With ωB97X-D3(BJ), we obtain for Ni(CO)3 + SiH2Cl2 → Ni(SiH2Cl)Cl(CO)3 (gas phase, oxidative addition) an activation entropy at 298 K and 1 bar (from separated reactants, singlet path) of -170.3 J/(mol K) and a zero-point contribution to the activation enthalpy (from separated reactants, singlet path) of 4.8 kJ/mol.
Calculations on the gas-phase reaction Hf(CH3O)(MeCp)2(CH3) + B(OH)(OSiH3)2 → Hf(OB(OSiH3)2)(CH3O)(MeCp)(CH3) + MeCpH (second reactant: a molecular model of boron's hydroxyl; surface modeled: silica; MeCpH: 1-methylcyclopentadiene) with ωB97X-D3(BJ) yield an activation entropy at 298 K and 1 bar (from separated reactants, singlet path) of -207.1 J/(mol K) and a zero-point contribution to the activation enthalpy (from separated reactants, singlet path) of -11.3 kJ/mol.
Calculations on the gas-phase proton-transfer reaction SiHCl3 + H2O2 → SiHCl2OOH + HCl with ωB97X-D3(BJ) yield an activation entropy at 298 K and 1 bar (from separated reactants, singlet path) of -162.3 J/(mol K) and a zero-point contribution to the activation enthalpy (from separated reactants, singlet path) of -5.4 kJ/mol.
With ωB97X-D3(BJ), we obtain for the vapor-phase ligand metathesis of AlCl3 with SiH(CH3)3 giving AlHCl2 and SiCl(CH3)3 an activation entropy at 298 K and 1 bar (from separated reactants, singlet path) of -160.1 J/(mol K) and a zero-point contribution to the activation enthalpy (from separated reactants, singlet path) of 4.1 kJ/mol.
With ωB97X-D3(BJ), we obtain for the gas-phase reaction Al(CH3CH(CH3)O)(CH3)2 + Si(NH2)(OSiH3)3 → Al(NHSi(OSiH3)3)(CH3CH(CH3)O)(CH3) + CH4 (second reactant: a molecular model of an amino group on oxide; surface modeled: silicon oxynitride) an activation entropy at 298 K and 1 bar (from separated reactants, singlet path) of -262.0 J/(mol K) and a zero-point contribution to the activation enthalpy (from separated reactants, singlet path) of 2.0 kJ/mol.
Calculations on the gas-phase reaction SiCl3(CH2CH2CH3) + cyclo[OSiH2OSiH2OSiH2OSiH2] → SiCl2(CH2CH2CH3)(OSiH2OSiH2OSiH2OSiH2Cl) (second reactant: a molecular model of a siloxane ring of four Si; surface modeled: silica) with ωB97X-D3(BJ) yield an activation entropy at 298 K and 1 bar (from separated reactants, singlet path) of -220.8 J/(mol K) and a zero-point contribution to the activation enthalpy (from separated reactants, singlet path) of 7.0 kJ/mol.
Calculations on the gas-phase protolysis Ir(MeCp)(cod) + HCl → Ir(cod)Cl + MeCpH (MeCpH: 1-methylcyclopentadiene, cod: 1,5-cyclooctadiene) with ωB97X-D3(BJ) yield an activation entropy at 298 K and 1 bar (from separated reactants, singlet path) of -150.1 J/(mol K) and a zero-point contribution to the activation enthalpy (from separated reactants, singlet path) of 7.1 kJ/mol.
With ωB97X-D3(BJ), we obtain for the IrCl2 + HCl abstraction channel of the gas-phase H + IrCl3 reaction an activation entropy at 298 K and 1 bar (from separated reactants, quartet path) of -96.8 J/(mol K) and a zero-point contribution to the activation enthalpy (from separated reactants, quartet path) of 12.9 kJ/mol.
Calculations on the vapor-phase conversion of Rh(acac)(CO) into RhH(CH3O)(acac)(CO) by oxidative addition of CH3OH (acac: acetylacetonate) with ωB97X-D3(BJ) yield an activation entropy at 298 K and 1 bar (from separated reactants, singlet path) of -173.7 J/(mol K) and a zero-point contribution to the activation enthalpy (from separated reactants, singlet path) of -5.2 kJ/mol.
With ωB97X-D3(BJ), we obtain for the gas-phase conversion of NbCl5 to Nb(SiH3)Cl4 via silylation by SiH4 with release of HCl an activation entropy at 298 K and 1 bar (from separated reactants, singlet path) of -137.5 J/(mol K) and a zero-point contribution to the activation enthalpy (from separated reactants, singlet path) of -1.0 kJ/mol.
Calculations on the gas-phase reaction Mo(MeCp)(CO)(NO) + B(OH)(OSiH3)2 → MoH(OB(OSiH3)2)(MeCp)(CO)(NO) (second reactant: a molecular model of boron's hydroxyl; surface modeled: silica) with ωB97X-D3(BJ) yield an activation entropy at 298 K and 1 bar (from separated reactants, singlet path) of -191.5 J/(mol K) and a zero-point contribution to the activation enthalpy (from separated reactants, singlet path) of -9.0 kJ/mol.
With ωB97X-D3(BJ), we obtain for the gas-phase silylation Nb((CH3)3CN)(N(CH3)2)3 + Si2H6 → Nb((CH3)3CN)(N(CH3)2)2(SiH3) + SiH3N(CH3)2 an activation entropy at 298 K and 1 bar (from separated reactants, singlet path) of -205.6 J/(mol K) and a zero-point contribution to the activation enthalpy (from separated reactants, singlet path) of 13.6 kJ/mol.